Compound; Symmetry; System; Functional; Result
rutile IrO2; -; -2% strain applied along the [100] axis; r2SCAN meta-GGA; "N(E) within ~0.2 eV of E_F 0.478 states/eV per atom; elastic strain energy 1.328 meV atom⁻¹; uniaxial stress (+ tensile, − compressive) -1.992 GPa"
Cu2Ni; I4/mmm; -2.4% strain applied along the [110] axis; r2SCAN meta-GGA; "N(E) within ~0.2 eV of E_F 0.591 states/eV per atom; average v_F 5.031 10⁵ m/s; elastic strain energy 1.691 meV atom⁻¹; uniaxial stress (+ tensile, − compressive) -2.056 GPa"
ZnFeMn2; F-43m; -; MS-B86bl; "N(E) within ~0.2 eV of E_F 1.154 states/eV per atom; average v_F 2.466 10⁵ m/s; spin polarization near E_F -65.62 %; largest local spin magnetic moment μ_spin 3.573 μB"
SnIn2Rh2; P-3m1; -; MS-PBEl; N(E) within ~0.2 eV of E_F 0.430 states/eV per atom
Cu2Ta3; I4/mmm; -; HSE06 hybrid DFT; N(E) within ~0.2 eV of E_F 0.440 states/eV per atom
LaPtGe3; I4mm; +1.5% uniaxial strain along [001]; HSE06 hybrid DFT; "N(E) within ~0.2 eV of E_F 0.190 states/eV per atom; elastic strain energy 1.674 meV atom⁻¹; uniaxial stress (+ tensile, − compressive) 1.722 GPa"
ordered Pt2Ge0.5Si0.5; P4/mmm; -; DFT (PBEsol); "N(E) within ~0.2 eV of E_F 0.278 states/eV per atom; Voigt–Reuss–Hill shear modulus 65.63 GPa; E_VRH 178.5 GPa; single-crystal elastic constant C11 293.8 GPa; single-crystal elastic constant C12 216.9 GPa; single-crystal elastic constant C13 169.1 GPa"
Ag2IrPd5; P2/m; -; optB86b-vdW+SOC; N(E) within ~0.2 eV of E_F 1.142 states/eV per atom